{"compound": "Pd₇Si₂Sr₃", "space_group": "C2/m, #12", "system": "Bi replacing Si, 1 out of 6", "method": "BEEF-vdW", "density of states within about 0.4 eV of the Fermi energy [states/eV per atom]": 0.398}
{"compound": "Hf2ZrCo2Si3", "space_group": "Cmcm", "method": "HSE06", "density of states within about 0.4 eV of the Fermi energy [states/eV per atom]": 0.495}
{"compound": "Hf₃MgPd₄", "space_group": "P4/mmm, #123", "system": "neutral Hf vacancy (site 1 of 3), simulation box of 32 atoms", "method": "BEEF-vdW", "density of states within about 0.4 eV of the Fermi energy [states/eV per atom]": 0.716}
{"compound": "C₇MoNb₄Ta₂", "space_group": "R3̄m, #166", "system": "Sn replacing Ta, doped with 25% tin", "method": "r²SCAN", "density of states within about 0.4 eV of the Fermi energy [states/eV per atom]": 0.338}
{"compound": "Co3Pt2Ni3", "space_group": "P-4m2", "system": "neutral Pt-on-Co antisite (next to 2 Co, 6 Ni and 4 Pt), 32-atom cell", "method": "MGGAC", "density of states within about 0.4 eV of the Fermi energy [states/eV per atom]": 0.720, "spin polarization ratio near the Fermi energy [%]": -59.98, "M_tot per cell [μB]": 34.36, "largest on-site spin moment [μB]": 2.150}
{"compound": "V₁₅W", "space_group": "Cmmm, #65", "method": "r²SCAN", "density of states within about 0.4 eV of the Fermi energy [states/eV per atom]": 1.515}
{"compound": "HfZrPd4In2", "space_group": "P-6m2", "system": "neutral Zr interstitial, 32-atom cell", "method": "r²SCAN", "density of states within about 0.4 eV of the Fermi energy [states/eV per atom]": 0.507}
{"compound": "CrAg3S4", "space_group": "I-42m", "system": "neutral Cr vacancy, 32-atom cell", "method": "r²SCAN", "density of states within about 0.4 eV of the Fermi energy [states/eV per atom]": 0.570, "spin polarization ratio near the Fermi energy [%]": 22.32, "largest on-site spin moment [μB]": 1.543}